{"formula": "La12SnGe4S28", "sg": "P1, No. 1", "xc": "DFT (r2SCAN)", "r2SCAN band gap before spin-orbit correction [eV]": 1.80}
{"formula": "Pb3SnTe4", "sg": "Pmn2_1, No. 31", "xc": "DFT (r2SCAN)", "r2SCAN band gap before spin-orbit correction [eV]": 0.89}
{"formula": "CaAu2S2", "sg": "I4_1/amd, No. 141", "xc": "DFT (r2SCAN)", "r2SCAN band gap before spin-orbit correction [eV]": 1.72}
{"formula": "Mg3In2Cl8", "sg": "C2/m, No. 12", "xc": "DFT (r2SCAN)", "r2SCAN band gap before spin-orbit correction [eV]": 3.79}
{"formula": "Ca2TeS", "sg": "P63/mmc", "xc": "DFT (r2SCAN)", "r2SCAN band gap before spin-orbit correction [eV]": 1.70}
{"formula": "RbCdGeP2", "sg": "P-1, No. 2", "xc": "DFT (r2SCAN)", "r2SCAN band gap before spin-orbit correction [eV]": 1.31}
{"formula": "thiourea (CH4N2S)", "sg": "Pnma", "xc": "DFT (r2SCAN)", "r2SCAN band gap before spin-orbit correction [eV]": 3.66}
{"formula": "Ca3MgTe4", "sg": "P4/mmm, No. 123", "xc": "DFT (r2SCAN)", "r2SCAN band gap before spin-orbit correction [eV]": 1.88}